First-principles data

gaseous WOI⁺, triplet, cation of: iodooxotungsten by ωB97X-D3(BJ) => harmonic wavenumber (mode 1 of 3 in ascending order) 183 cm-1, harmonic wavenumber (mode 2 of 3 in ascending order) 267 cm-1, harmonic wavenumber (mode 3 of 3 in ascending order) 1140 cm-1
Si(110) covered with hydrogen except at the reacting site, band of the bend of SiH bonded to three Si (4 modes per cell) at the reacting site before the step SiH3Cl(g) → SiH3* + Cl* (at two bonded surface atoms (bare Si and bare Si)), A$_{cell}$ = 1.3 nm² by GGA-PBEsol => harmonic wavenumber (intensity-weighted mean) 592 cm-1
bare Ru(0001) surface, band of the symmetric Ru-O stretch of OH bonded to three Ru (mixed with the skeletal bend at Ru bonded to O and 9 Ru; one mode per cell) at the reacting site after the step H2O → OH* + H* (H2O dissociates at a bond to H), A$_{cell}$ = 1.0 nm² by r²SCAN+rVV10 (remark: such values missed their lab check in r2SCAN+rVV10; the product may have lower forms) => harmonic wavenumber 444 cm-1, harmonic wavenumber with D in place of H 432 cm-1
monoclinic HfO$_2$, V$_{Hf}$-H$_{i}$ complex, charge -1, at a 3-fold site of O, C1 symmetry, local vibrational mode: the highest of 3, mainly a stretch of O-H by r²SCAN (remark: the structure may be metastable in r2SCAN; the structure changed as it relaxed) => harmonic wavenumber 3627 cm-1, harmonic wavenumber (D in place of the defect's H) 2641 cm-1, harmonic wavenumber (¹⁸O in place of ¹⁶O at an O 0.97 Å from the defect's H) 3615 cm-1